DFT results

compound	symmetry	system	method	remark	result
B2S2O9	C2	+1.5% equibiaxial strain in (001), other strain components zero	r2SCAN+D3(BJ)	-	calculated bandgap 7.63 eV
CsKTl2Pb2	P4mm	-	HSEsol	-	calculated bandgap 0.00 eV
C10HgMn2O10	P-1	-	r2SCAN+rVV10	-	heat of formation -0.78 eV atom⁻¹
Mg3HfTi2Cu6	Cmmm	-	MACE-MPA-0 (machine-learned potential)	-	lowest zone-centre optic mode frequency (negative when imaginary) 59.68 cm-1
Cd2Zn2SeTe3	P3m1	-	LDA	doubtful: the gap is so narrow that the bands may be crossed or inverted	calculated minimum direct energy gap 0.040 eV
HfPdAgAl	F-43m	-	PBEsol	-	heat of formation -0.50 eV atom⁻¹
Pt7Ge3Si	P-6m2	-	HSE06	-	volume 15.8 Å3/atom
C6H12N2PdS4	P-1	under 3 GPa	rVV10	doubtful	electron band mass 4.77 m_0